Simulation summary

According to r2SCAN+rVV10, HfSnSe$_{3}$Te (space group #156) has a near-Fermi-level density of states (DOS, window half-width ≈ 0.4 eV) of 0.097 states/eV per atom.
At the r2SCAN+D3(BJ)-ATM level, Ga$_{2}$Al$_{3}$ (space group #12) (remark: doubtful) shows a near-Fermi-level density of states (DOS, window half-width ≈ 0.4 eV) of 0.333 states/eV per atom.
According to PBE, Fe$_{3}$InC (space group #221) has a near-Fermi-level density of states (DOS, window half-width ≈ 0.4 eV) of 0.896 states/eV per atom, a spin polarisation of the electronic states near the Fermi level of -22.80 % and a maximum site-projected spin moment of 1.454 μ_B.
According to optB88-vdW, a neutral Pt-site vacancy in Li$_{2}$PtSb (space group #216) (supercell size: 32 atoms) has a near-Fermi-level density of states (DOS, window half-width ≈ 0.4 eV) of 0.312 states/eV per atom.